{"compound": "a free-standing (010) film of 8 cation layers cut from polar orthorhombic (Pca21) Hf0.5Zr0.5O2", "system": "polar axis c, Hf and Zr in alternate planes, with 2 H2O taken up on each face per 27 Å² cell", "method": "HSE06 on r2SCAN+rVV10 geometries", "remark": "not checked against measurements; sensitive to the arrangement of H; the k-mesh can miss a band edge", "electron affinity χ (two-surface average) [eV]": 2.29}